Computed values

At the r²SCAN level, Heusler TiCo2Ga ((001) plane strained biaxially by +1.5%) (remark: without LO-TO splitting) shows a top optical phonon of 277 cm⁻¹. At the r²SCAN level, K2Na2MgZn3P4 (Fmm2) (+2% [100] uniaxial strain) (remark: without LO-TO splitting) shows a top optical phonon of 340 cm⁻¹. According to HSE06, Ni5Al3 (Cmmm) (remark: without LO-TO splitting) has a top optical phonon of 405 cm⁻¹. According to GFN1-xTB (tight binding), Ga3AlAs3Sb (R3m) (remark: without LO-TO splitting) has a top optical phonon of 311 cm⁻¹. According to rVV10, HfTeHBr (R3m) (remark: without LO-TO splitting) has a top optical phonon of 1015 cm⁻¹. According to r2SCAN+D3(BJ), H3SBr (R3m) (-3% [1-100] uniaxial strain) (remark: doubtful: it relaxed to a cell whose proportions differ from the given one's by over 8%; without LO-TO splitting) has a top optical phonon of 2167 cm⁻¹. At the r²SCAN level, A15 Mo3Sn (Pm-3n) (-1.6% biaxial strain in the (110) plane) (remark: without LO-TO splitting) shows a top optical phonon of 259 cm⁻¹. At the GAM level, Sr2BiBr2 (I4/mmm) (remark: without LO-TO splitting) shows a top optical phonon of 156 cm⁻¹. According to r²SCAN, HfAu2 (I4/mmm) (remark: without LO-TO splitting) has a top optical phonon of 145 cm⁻¹. According to HSE06, LaRu2SiAs (I4mm) ((001) plane strained biaxially by +0.5%) (remark: without LO-TO splitting) has a top optical phonon of 371 cm⁻¹. According to PET-OMat-S (machine-learned potential), MgBiS2I (C2/m) (remark: without LO-TO splitting) has a top optical phonon of 297 cm⁻¹. At the GFN1-xTB (tight binding) level, In2Al2P3As (P-4m2) (remark: without LO-TO splitting) shows a top optical phonon of 369 cm⁻¹.